Simulation summary

When the reaction [C6H5S]* + Hf(NMe2)4 → NMe2* + [C6H5S]Hf(NMe2)3* (Hf(NMe2)4 = tetrakis(dimethylamido)hafnium) at a full inhibitor layer of benzenethiol (bound by PhSH → C6H5S* + ½ H2; 1.9 per nm²) on clean ruthenium (0001) surface (in-plane cell area 1.57 nm², pressure of the gas 10 Pa) is calculated with transition-state theory on optB88-vdW//r²SCAN+rVV10 (remark: not checked against measurements; from a constrained structure, not a true saddle; the product can fall back, so it assumes a further step that takes 1 s; with estimated vibrations), the log10 of the net rate per site in s⁻¹, ignoring competing reactions (150 °C) is -16.7, the log10 of the net rate per site in s⁻¹, ignoring competing reactions (250 °C) is -17.3 and the log10 of the net rate per site in s⁻¹, ignoring competing reactions (350 °C) is -17.7.

We ran transition-state theory on optB88-vdW//r²SCAN+rVV10 on the reaction Si-H* + MoO2Cl2 → Si-Cl* + MoHO2Cl on silicon (100) surface, 2×1 dimer reconstruction, with one hydrogen atom on each dimer atom (in-plane cell area 1.18 nm², pressure of the gas 10 Pa) (remark: r2SCAN+rVV10 missed its lab check on sticking probabilities; a lower, reacted state exists) and found that its log10 of the net rate per site in s⁻¹, ignoring competing reactions (150 °C) is -6.7, its log10 of the net rate per site in s⁻¹, ignoring competing reactions (250 °C) is -5.5, its log10 of the net rate per site in s⁻¹, ignoring competing reactions (350 °C) is -4.7 and its log10 of the net rate per site in s⁻¹, ignoring competing reactions (450 °C) is -4.1.